Simulation summary

When Ag$_2$Se [P$\bar{4}$m2, no. 115] is calculated with DFT-PBE, the ρ$_{calc}$ is 1.97 g/cm3, the ΔE vs. competing phases is 145 meV atom⁻¹ and the cohesive energy of the solid is 2.51 eV/atom. Measurements on Ag2Se (P212121) find a density of 8 g/cm³ and a cohesive energy of 2.91 eV per atom (heats of formation).